Computed values

At the GGA-PBEsol level, a NH₄At(110) slab (P4̄3m) (12.3 Å film) shows an IP of 4.90 eV.
At the r2SCAN+D3(BJ)-ATM level, NbTi₂Ge (P2₁/m) shows a density of states within about 0.4 eV of the Fermi energy of 0.766 states/eV per atom and an energy relative to the composition-weighted average of Ti₃Ge and Nb₃Ge in their Cmcm forms of 17.01 meV/atom.
According to MACE-MPA-0 (machine-learned potential), Nb₃SiN (Cmcm) has a lowest zone-centre optic mode frequency (negative when imaginary) of 107.3 cm-1.
According to r2SCAN+SOC, a Mo₅WNb₄(110) slab (P4/mmm) (9.0 Å film) has a computed band gap of 0.00 eV.
According to optPBE-vdW, a HgCd₅O₆(010) slab (C2/m) (15.0 Å film) has a work function φ of 5.10 eV.
At the r2SCAN+D3(BJ) level, a 2D sheet of SnGeSe₄ (P2₁/m) (2 layers) shows an electron affinity of 5.65 eV.
At the MGGAC level, a Mo₂WVSi₈(010) slab (Cmm2) (7.8 Å film) shows a work function φ of 4.67 eV.
At the PET-MAD-S 1.6+D3(BJ) (machine-learned potential) level, In₂TeS (R3m) shows an E_form of -0.56 eV/atom.